{"formula": "a-HfO₂ slab with 6.7 surface OH per nm²", "case": "AsH3 adsorbed, supercell area of 1.19 nm²", "xc": "r2SCAN+rVV10", "remark": "not checked against measurements; one patch of a glass that a learned potential made", "energy of molecular adsorption, with negative values meaning bound [eV]": -0.53}
{"formula": "bare Cu(111)", "case": "trimethylamine adsorbed, 0.88 nm² cell", "xc": "RPBE//r2SCAN+rVV10", "remark": "not checked against measurements", "energy of molecular adsorption, with negative values meaning bound [eV]": 0.23}
{"formula": "amorphous Si₃N₄ with 4.3×10¹⁴ cm⁻² NH₂ and 4.3×10¹⁴ cm⁻² NH", "case": "SiHCl3 adsorbed, supercell area of 1.16 nm²", "xc": "HSE06-D3(BJ)//r2SCAN+rVV10", "remark": "not checked against measurements; includes a surface proton's move; one patch of a glass that a learned potential made; the slab has a lower form", "energy of molecular adsorption, with negative values meaning bound [eV]": -1.15}
{"formula": "amorphous SiO2 with 4.1 OH per nm²", "case": "WCl5 adsorbed on a full inhibitor layer of bis(dimethylamino)dimethylsilane (bound by SiMe2(NMe2)2 + H* → SiC4H12N* + C2H7N; 2.1 per nm²), less one molecule per cell,, 1.45 nm² cell", "xc": "r2SCAN+rVV10", "remark": "not checked against measurements; a better pose may have been missed; one patch of a glass that a learned potential made; the reference layer relaxed to a lower form; the slab has a lower form", "energy of molecular adsorption, with negative values meaning bound [eV]": -0.94}
{"formula": "O-covered TiN(111) (1 ML O in the sites the next N layer would occupy), 1/3 of the O carrying H", "case": "butylphosphonic acid adsorbed, supercell area of 0.93 nm²", "xc": "RPBE//r2SCAN+rVV10", "remark": "not checked against measurements", "energy of molecular adsorption, with negative values meaning bound [eV]": -0.68}
{"formula": "amorphous TiO2 with 4.1 OH per nm²", "case": "tetrakis(dimethylamido)hafnium adsorbed on a full inhibitor layer of bis(dimethylamino)dimethylsilane (bound by SiMe2(NMe2)2 + H* → SiC4H12N* + C2H7N; 2.0 per nm²), 1.46 nm² cell", "xc": "rev-vdW-DF2//r2SCAN+rVV10", "remark": "not checked against measurements; one patch of a glass that a learned potential made", "energy of molecular adsorption, with negative values meaning bound [eV]": -0.75}
{"formula": "bare Mo(110)", "case": "MoO2Cl2 adsorbed on a full inhibitor layer of aniline (bound by aniline → C6H6N* + ½ H2; 2.6 per nm²), 1.54 nm² cell", "xc": "rev-vdW-DF2//r2SCAN+rVV10", "remark": "not checked against measurements; the adsorbed precursor is ionized, so this holds only at about one per cell", "energy of molecular adsorption, with negative values meaning bound [eV]": -0.97}
{"formula": "bare Ru(0001)", "case": "HfCl4 adsorbed on a full inhibitor layer of butanal (bound by butanal → C4H7O* + ½ H2; 3.8 per nm²), 1.57 nm² cell", "xc": "optB88-vdW//r2SCAN+rVV10", "remark": "not checked against measurements; it binds more strongly between the inhibitors", "energy of molecular adsorption, with negative values meaning bound [eV]": -0.60}
{"formula": "amorphous Al2O3 with 7.2 OH per nm²", "case": "tricarbonyl(cycloheptatriene)molybdenum adsorbed on a full inhibitor layer of acetylacetone (enol) (bound by Hacac + OH* → C5H7O2* + H2O; 3.6 per nm²), less one molecule per cell,, 1.11 nm² cell", "xc": "rev-vdW-DF2//r2SCAN+rVV10", "remark": "not checked against measurements; one patch of a glass that a learned potential made; the slab has a lower form", "energy of molecular adsorption, with negative values meaning bound [eV]": -0.62}
{"formula": "bare W(110)", "case": "(cyclopentadienyl)tris(dimethylamido)hafnium adsorbed on a full inhibitor layer of (dimethylamino)trimethylsilane (bound by SiMe3(NMe2) → SiC5H14N* + ½ H2; 2.0 per nm²), 1.48 nm² cell", "xc": "rev-vdW-DF2//r2SCAN+rVV10", "remark": "not checked against measurements", "energy of molecular adsorption, with negative values meaning bound [eV]": -0.61}
{"formula": "H/Si(100)-(2×1) at one H per dimer atom", "case": "MoOF4 adsorbed, supercell area of 1.18 nm²", "xc": "optB88-vdW//r2SCAN+rVV10", "remark": "not checked against measurements; an electron probably moves on adsorption", "energy of molecular adsorption, with negative values meaning bound [eV]": -0.55}